First-principles data

We ran r2SCAN meta-GGA on intermetallic HfVW (Imma) and found that its enthalpy of formation is -0.10 eV atom⁻¹. When samarium molybdenum oxide (Sm₂Mo₃O₁₂) (C2/c) is calculated with r2SCAN meta-GGA, the enthalpy of formation is -2.72 eV atom⁻¹. In experiments on Sm2Mo3O12 (orthorhombic, Pba2), the formation enthalpy is -2.607 eV/atom. We ran r2SCAN meta-GGA on indium bismuth phosphide (In₂BiP) (I4̄2d) and found that its enthalpy of formation is -0.19 eV atom⁻¹. We ran r2SCAN meta-GGA on Sc2NiSi3 (Amm2) and found that its enthalpy of formation is -0.40 eV atom⁻¹. When yttrium nitride (Y₄N₃) (C2/m) is calculated with r2SCAN meta-GGA, the enthalpy of formation is -1.65 eV atom⁻¹. When beryllium cadmium tin phosphide (BeCdSn₂P₄) (I4̄) is calculated with r2SCAN meta-GGA, the enthalpy of formation is -0.21 eV atom⁻¹. We ran r²SCAN+rVV10 on potassium phosphide (KP) (P2₁2₁2₁) and found that its enthalpy of formation is -0.56 eV atom⁻¹. We ran r2SCAN meta-GGA on LaZrSbO₆ (P312) and found that its enthalpy of formation is -2.92 eV atom⁻¹. When intermetallic Ca₂Cu₂Ga (Immm) is calculated with r2SCAN meta-GGA, the enthalpy of formation is -0.30 eV atom⁻¹. We ran HSE06+D3 on Ga₂SeS (P3̄m1) and found that its enthalpy of formation is -0.71 eV atom⁻¹. We ran r²SCAN+D4 on Sb4Te3 (R-3m) and found that its enthalpy of formation is -0.09 eV atom⁻¹. We ran r2SCAN meta-GGA on YAgSn (P-62m) and found that its enthalpy of formation is -0.65 eV atom⁻¹.